Compound & Space group & Method & Result & lab value \\
\hline
LiAlSnF$_{8}$ & P$\bar{1}$ & r²SCAN & bulk modulus B 16 GPa & - \\
MnSi & P4/mmm & r²SCAN & formation energy -0.17 eV atom⁻¹ & MnSi (P213): formation enthalpy -60.7 kJ/mol (298 K) \\